Computed values

When the reaction N2O* → N2* + O* on Ir(111) precovered with 1.9 (Cp) per nm² (1.61 nm² cell) is calculated with rev-vdW-DF2 (remark: the layer has a lower arrangement that the search missed; counts from the reactant's rearranged layer; the top may be too high, as its layer is in a higher form than the reactant's), the length of the breaking N-O bond in the transition state is 1.53 Å, the magnitude of the imaginary frequency at the transition state in the rigid-slab approximation is 418 1/cm, the net charge on the adsorbate at the saddle point (Bader partitioning) is -0.86 e and the zero-point energy correction to the forward activation energy is -0.03 eV.

We ran rev-vdW-DF2 on N2O* → N2* + O*, Ru(0001), 1.9 chd nm⁻² precoverage (1.59 nm² cell, chd: 1,3-cyclohexadiene) and found that its length of the breaking N-O bond in the transition state is 1.69 Å, its magnitude of the imaginary frequency at the transition state in the rigid-slab approximation is 442 1/cm, its net charge on the adsorbate at the saddle point (Bader partitioning) is -1.31 e and its zero-point energy correction to the forward activation energy is -0.03 eV.